r²SCAN gives Cl2 Sr1 (Pnnm) (with the lattice vectors of CaCl2) a frequency of the lowest Γ-point optical mode (negative values denote imaginary frequencies) of -25.08 cm^-1.
PBEsol+D3(BJ) gives As2 Ga2 In2 P1 Sb1 (Pmm2) (uniaxial ε_[001] = +1.6%, ε⊥ = 0) a calculated band gap Eg of 0.00 eV.